Calculated properties

Q: What does DFT-r2SCAN give for RuPS(001) [P2₁/c, No. 14] (10.8 Å slab) (remark: doubtful: it includes the strain energy of another functional's geometry)?
A: The surface energy γ is 0.86 J/m2.

Task: estimate the HISS result for AuGaS₂(010) [Cc, No. 9] (16.8 Å slab).
Answer: calculated E_gap 2.84 eV

Task: estimate the DFT-PBEsol result for neutral S_{Se} (site 2 of 2) in a sheet of Zr₃S₂Se₄ (supercell size: 27 atoms).
Answer: ionisation energy 5.74 eV

Task: estimate the MACE-MPA-0 (machine-learned potential) result for CrPt₃(0001) [P6₃/mmc, No. 194] (4.5 Å slab).
Answer: surface energy γ 1.64 J/m2

Task: estimate the DFT-HSE06 result for neutral W_{Mo} (next to 2 Mo, 4 Ta and 2 W) in TaWMo₂ [Imm2, No. 44] (36-site supercell, all Δμ = 0 relative to the elemental phases) (remark: doubtful: it includes the strain energy of another functional's geometry).
Answer: E_f 0.13 eV

Q: What does DFT-PBEsol give for C_{N} (site 2 of 4) in In₂AlN₃ [R3, No. 146] (1-in-24 replacement)?
A: The calculated width of the largest electronic gap close to EF is 0.345 eV and the calculated occupied-unoccupied gap is 0.000 eV.

Q: What does PBEsol+SOC give for the (11-20) surface of NdAlH6 [R-3m] (6.3 Å film)?
A: The ionisation energy is 4.80 eV.

Q: What does MACE-MPA-0 (machine-learned potential) give for neutral Va_{Pt} (next to 1 Nb and 11 Pt) in NbPt₈ [I4/mmm, No. 139] (platinum-rich, 27 atoms/cell)?
A: The E_f is 1.51 eV.

Task: estimate the PBEsol+DMFT result for Co5Ni [P-62m].
Answer: largest persistent d-electron local moment in the paramagnet 0.759 μB and largest instantaneous d-shell magnetic moment 1.606 μB

Q: What does HSE12 give for Sc₄Zn(101) [I4/mmm, No. 139] (12.7 Å slab)?
A: The D(E) averaged from about 0.2 eV below to about 0.2 eV above EF is 0.680 states/eV per atom.

Task: estimate the DFT-r2SCAN result for LaRh₂(101̄0) [P6₃/mmc, No. 194] (13.9 Å slab).
Answer: E_vac − EF 2.67 eV

Q: What does PET-OMat-S+D3(BJ) (machine-learned potential) give for a free-standing 2D crystal of scandium oxyiodide [C2/m, No. 12] (1-layer)?
A: The energy of cleavage is 0.26 J/m2.

Task: estimate the PET-MAD-S 1.6 (machine-learned potential) result for HfVGa [P4/nmm, No. 129].
Answer: c44 77.14 GPa and VRH Poisson's ratio 0.357

Q: What does DFT-PBEsol give for Ni2AuSn [I4/mmm]?
A: The D(E) averaged from about 0.2 eV below to about 0.2 eV above EF is 0.566 states/eV per atom, the modulus of rigidity (Hill average) is 44.12 GPa, the VRH Young's modulus is 122.0 GPa, the c11 is 194.5 GPa, the c12 is 164.3 GPa and the c13 is 157.3 GPa.

Q: What does DFT-r2SCAN give for Sc₈In₂AlGa [Imm2, No. 44]?
A: The cell volume per atom is 22.0 Å3/atom.

Q: What does DFT (LDA) give for Cl_{Se} in MgPb₂S₂Se [P3m1, No. 156] (1-in-4 replacement) (remark: doubtful)?
A: The net μ_spin per cell is 0.203 μB and the maximum atom-resolved spin moment is 0.009 μB.

Task: estimate the r2SCAN+rVV10 result for Ca₂MgAg₃(101̄0) [P3̄m1, No. 164] (13.0 Å slab).
Answer: E_vac − EF 3.33 eV

Task: estimate the DFT-PBEsol result for neutral Va_{Rb} in ferroelectric RDP [Fdd2, No. 43] (supercell size: 32 atoms).
Answer: net μ_spin per cell 1 μB and maximum atom-resolved spin moment 0.164 μB

Q: What does DFT-r2SCAN give for TiPtCuAl(110) [F4̄3m, No. 216] (10.8 Å slab)?
A: The D(E) averaged from about 0.2 eV below to about 0.2 eV above EF is 0.485 states/eV per atom.

Task: estimate the HISS result for B_{C} in Mo₅Ge₃C [P6₃/mcm, No. 193] (1-in-4 replacement).
Answer: D(E) averaged from about 0.4 eV below to about 0.4 eV above EF 0.446 states/eV per atom

Task: estimate the DFT-PBEsol result for MgSc₆Cu₅ [Cmmm, No. 65].
Answer: D(E) averaged from about 0.4 eV below to about 0.4 eV above EF 0.885 states/eV per atom, modulus of rigidity (Hill average) 36.18 GPa, VRH Young's modulus 95.28 GPa, VRH Poisson's ratio 0.317, aggregate compressional wave velocity VP 5.256 km/s and speed of sound (shear waves, polycrystal) 2.723 km/s

Task: estimate the HISS result for a thin film exposing the (101̄0) face of La₃Pt₂NiSn₃ (about 13 Å thick, orientation given in the ordered crystal's axes, with lutetium in place of the outermost lanthanum).
Answer: E_vac − EF 3.71 eV

Q: What does DFT-HSE06 give for AcScTeO6 [P312]?
A: The cell volume per atom is 14.7 Å3/atom.

Q: What does DFT-r2SCAN give for a neutral Rh interstitial in HgRhF6 [R-3] (32-atom cell, from the pure elements)?
A: The E_f is -1.21 eV.

Task: estimate the SevenNet-0 (machine-learned potential) result for neutral Siᵢ in MoSiC₂ [R3m, No. 160] (28-site supercell, all Δμ = 0 relative to the elemental phases).
Answer: E_f -0.40 eV

Task: estimate the DFT-PBEsol result for Hf4FeGa [P4/mcc].
Answer: D(E) averaged from about 0.4 eV below to about 0.4 eV above EF 1.141 states/eV per atom

Q: What does optB88-vdW give for ZrTa₃C₄ [I4/mmm, No. 139]?
A: The D(E) averaged from about 0.4 eV below to about 0.4 eV above EF is 0.307 states/eV per atom.

Q: What does optB86b-vdW give for Br_{O} (site 1 of 2) in nickel metaborate [C2/c, No. 15] (dopant: Br, 6.25%) (remark: not the ground state)?
A: The net μ_spin per cell is 7 μB and the maximum atom-resolved spin moment is 1.581 μB.

Q: What does DFT-r2SCAN give for neutral Va_{Cu} in MoCuAl₄ [I4/mmm, No. 139] (supercell size: 24 atoms)?
A: The mean outward relaxation of the nearest neighbours around the defect is -0.025 Å and the displacement d_max of the most displaced host atom is 0.045 Å.

Q: What does r2SCAN+D3(BJ)-ATM give for neutral Ga_{Sc} in ScHfCuGa [F4̄3m, No. 216] (32-site supercell, all Δμ = 0 relative to the elemental phases) (remark: doubtful: it includes the strain energy of another functional's geometry)?
A: The E_f is 1.06 eV.

Task: estimate the DFT-PBEsol result for neutral Va_{La} in CaLa₆Te₈ [I4/mmm, No. 139] (30-site supercell, all Δμ = 0 relative to the elemental phases).
Answer: E_f 2.64 eV

Q: What does BEEF-vdW give for Ir₃Co(112̄0) [R3̄m, No. 166] (5.4 Å slab)?
A: The net magnetization is 0.51 Bohr magnetons per atom.